Calculated properties

## B4C in Cm, I on C's site, on the 2a site with 4 B neighbours at a mean 1.56 Å
HSE06 hybrid DFT results
remark: this charge state isn't settled
nearest-neighbour distance dNN of I (neighbour: B), charge +2: 2.02 Å
I off-site displacement, q = +2: 0.49 Å
nearest-neighbour distance dNN of I (neighbour: B), charge +1: 2.03 Å
I off-site displacement, q = +1: 0.51 Å
nearest-neighbour distance dNN of I (neighbour: B), charge -2: 2.05 Å
I off-site displacement, q = -2: 0.56 Å